At the MACE-MPA-0 (machine-learned potential) level, La1 Pd2 Zn1 (space group P6₃/mmc, #194) shows a formation energy of -0.8 eV/atom.
According to MACE-MPA-0 (machine-learned potential), a 2D sheet of Mn1 Pt1 S4 has a formation energy of -0.4 eV/atom.